Computed values

Within r²SCAN, orthorhombic Cu3Zn2Ca in Cmmm, #65 is found to have a density of electronic states g(E) within roughly 0.4 eV on either side of the Fermi level of 0.418 states/eV per atom. Within PBE+D3(BJ), a two-dimensional structure of trigonal hafnium(IV) telluride (HfTe2) in P-3m1, #164 (2-layer slab) is found to have an E_vac − E_F of 4.7 eV. Within SevenNet-0 (machine-learned potential), MoCrSi2 in P21 (remark: without LO-TO splitting) is found to have an ω_max(Γ) of 336 cm^-1. Within PBEsol, Pb substituting for In (site 3 of 3) in In7Bi in P-6m2 (14.3% Pb) is found to have a lattice parameter along the a axis of 6.714 Å, a c-axis length of 5.544 Å, an average nearest-neighbor distance at the 12-coordinate dopant site of 3.375 Å and a relative variation of the volume per atom of 1.980 %. Within PBE, the (010) orthorhombic platinum monosilicide surface in Pnma, #62 (5.4 Å thick film) is found to have a density of electronic states g(E) within roughly 0.2 eV on either side of the Fermi level of 0.395 states/eV per atom. Within PBE, the (10-10) surface plane of trigonal diiron silicide (Fe2Si) in P-3m1, #164 (10.2 Å thick film) is found to have a γ_surf of 2.1 J/m². zinc-blende gadolinium(II) oxide was studied in PBE (remark: not the ground state), where its lattice parameter along the a axis equals 5.389 Å, its density equals 7.354 g cm⁻³, its average nearest-neighbour interatomic distance equals 2.333 Å and its shortest interatomic distance d_min equals 2.333 Å. A neutral Se-on-Te antisite in Mg4S2SeTe in P3m1 (32-atom cell) was studied in HSE06+D3(BJ), where its theoretical largest gap near E_F equals 2.364 eV and its theoretical electronic gap between occupied and empty levels equals 2.364 eV. Within MACE-MPA-0 (machine-learned potential), monoclinic Ir3Ni3Pd2Si8 in Cm, #8 is found to have a K_0 of 171 GPa. In the lab, HfO2 (phase not stated) shows a formation enthalpy of -1145 kJ/mol (298 K). Within PBEsol, orthorhombic hafnium(IV) oxide (HfO2) in Pbca, #61 is found to have an enthalpy of formation of -3.7 eV atom⁻¹. the (11-20) trigonal Hg2CdS3 surface in P3m1, #156 (8.3 Å thick film) was studied in LDA, where its theoretical band gap equals 0.9 eV. Within LDA, a neutral gallium antisite on the indium site in CuAu-ordered GaInSb2 in P-4m2, #115 (pure-element reservoirs, 32-atom supercell) (remark: doubtful: it includes the strain energy of another functional's geometry) is found to have a ΔE_f of 0.1 eV. the (100) orthorhombic NbScB2 surface in Pmn21, #31 (9.5 Å thick film) was studied in PBE, where its E_vac − E_F equals 3.5 eV. The (100) surface of rutile WO2 in P42/mnm (7.5 Å film) was studied in WC (remark: doubtful: it includes the strain energy of another functional's geometry), where its γ_surf equals 1.7 J/m². Within HSE06@PBE, a (0001) slab of silicon(IV) oxide (SiO2) (with a thickness of about 7 Å) is found to have a theoretical band gap of 5.5 eV. Within PBE, a neutral Zr vacancy (site 2 of 2) in Zr4GaAlC2 in P-6m2 (32-atom cell) is found to have a mean outward relaxation of the nearest neighbours around the defect of 0.140 Å and a maximum host-atom displacement Δr_max of 0.189 Å.